## bond scission in adsorbed Si3H8 yielding SiH3SiH2SiH2* + H* on the Ni/Si termination of NiSi(010) (Miller indices for b < a < c)
harmonic transition-state theory on rev-vdW-DF2 results
remark: this method missed its lab check on barriers; an adsorbate has partly split; the barrier may be too low, as DFT didn't follow the whole path
log10(k_rev/s⁻¹) at 300 °C, per site at unit coverages: 3.9